Simulation summary

When Li4CoFe3(PO4)4 (Pm) is calculated with r2SCAN+U, the formation energy is -2.34 eV per atom.
When KCd4SbP2 (R-3m) is calculated with r2SCAN+rVV10, the volume is 26.1 Å³ per atom.
We ran r2SCAN on orthorhombic Al2W3O12 and found that its bulk modulus is 55 GPa.
We ran r2SCAN shifted to the HSE06 gap+SOC on BiGa2BO6 (No. 15) and found that its refractive index at long wavelengths is 2.02, its electronic permittivity is 4.07, its refractive index at 589 nm is 2.08, its birefringence at long wavelengths is 0.095, its birefringence at 589 nm is 0.100 and its Abbe number is 22.
When Pd5S2 (No. 15) is calculated with r2SCAN, the field gradient Vzz (S) is 1.48 ×10²¹ V/m², the field gradient's asymmetry (S) is 0.96, the quadrupole coupling size (S) is 2.48 MHz and the highest NQR line (S) is 1.42 MHz.
When Cs3Sn2I4Br3 (No. 44) is calculated with r2SCAN+rVV10, the mean Bader charge (Cs) is 0.86 e, the mean Bader charge (Sn) is 1.07 e, the mean Bader charge (I) is -0.65 e and the mean Bader charge (Br) is -0.69 e.
When CoAl2TeO8 (Cmmm) is calculated with r2SCAN+U, the log moment slope with log volume is 1.01 and the hydrostatic bulk modulus is 220 GPa.
When Cu6IrO8Cl (Fm-3m) is calculated with r2SCAN+U, the formation energy is -0.85 eV per atom.
When SrMg14FeO16 (No. 47) is calculated with r2SCAN+U, the shear modulus is 113 GPa, the Young's modulus is 273 GPa, the Poisson ratio is 0.21, the density is 3.84 g/cm³, the hydrostatic bulk modulus is 155 GPa and the universal anisotropy index is 0.09.
We ran r2SCAN+U shifted to the HSE06 gap on CaNi(CO3)2 (No. 148) and found that its onset of direct absorption at 1 per μm is 5.71 eV, its calculated onset above band gap is 0.45 eV, its onset of direct absorption at 10 per μm is 5.87 eV, its direct absorption at 589 nm is 0.00 per μm and its efficiency of an ideal solar cell 0.5 μm thick by direct absorption is 0.0 %.
We ran r2SCAN on BaYbIr2N2 (No. 115) and found that its sizes of spin moments (with spin-orbit coupling, Yb) is 0.30 μB and its net spin moment (with spin-orbit coupling) is 0.30 μB per formula unit.
We ran r2SCAN+rVV10 on K2CeUTe4 (No. 10) and found that its electrons per atom (filled shells, U 5f) is 3.2, its band centre from the valence band top (filled shells, U 5f) is -0.19 eV, its electrons per atom (filled shells, Te 5s) is 1.7, its band centre from the valence band top (filled shells, Te 5s) is -11.05 eV, its electrons per atom (filled shells, Te 5p) is 4.7 and its band centre from the valence band top (filled shells, Te 5p) is -2.65 eV.